First-principles data

Within r²SCAN+D3(BJ), hexagonal Sc₃CuZn₃Si₂(101̄0) surface (P6̄2m, #189) (film thickness 22.1 Å) is found to have a specific surface energy of 2.05 J/m2. tetragonal MnN(110) surface (I4/m, #87) (film thickness 10.5 Å) was studied in HSE12 (remark: doubtful), where its electron affinity (EA) equals 5.64 eV.